DFT results

At the r²SCAN+D4 level, H₂As₄O₂S₃ (space group P1, #1) shows an enthalpy of formation of -0.5 eV atom⁻¹.